Simulation summary

Compound  Case  Method  Remark  Result
W adatom on pseudomorphic 2 ML Mo/Ru(0001)  -  transition-state theory on r2SCAN+rVV10  not checked against measurements; the search for paths was incomplete; a lower route may have been missed; the adatom is partly embedded, or the surface buckles under it; the added element's arrangement is assumed; the prefactor is assumed, and may be tenfold off  hopping rate per path in the easiest direction at 25 °C 29000 s⁻¹; hopping rate per path in the easiest direction at 100 °C 1.7e+06 s⁻¹; hopping rate per path in the easiest direction at 250 °C 1.9e+08 s⁻¹; hopping rate per path in the easiest direction at 400 °C 2.9e+09 s⁻¹
I-precovered (5.9 atoms/nm²), Si-terminated C54-TiSi2(111) with adsorbed SiCl4  periodic surface cell of 1.36 square nanometres  r2SCAN+rVV10//rev-vdW-DF2  the same calculation in rev-vdW-DF2 missed its lab check on clean surfaces; the layer has a lower arrangement that the search missed  binding energy to the surface (negative if bound) -0.36 eV; change in adsorption energy relative to the clean surface (positive = weaker binding) 0.03 eV